bare Ru(0001) surface, surface Ru atom (bonded to 9 Ru, and to O of the adsorbate; 0.1 Å above the adsorbate-free surface's top heavy atom; one of 3 alike) beside intact adsorbed RuO4, surface coverage 0.99 nm⁻² by RPBE ΔSCF on r2SCAN+rVV10 geometries (remark: its lab check passed, but had no case like this; partly dissociated, with a bond stretched by over 18%; at best metastable, as a reacted form is lower) → core-level Ru 3d5/2 binding energy (from the Fermi level, calibrated to one measured line) 279.94 eV, core-level Ru 3d5/2 binding-energy shift (relative to the substrate's own line) -0.06 eV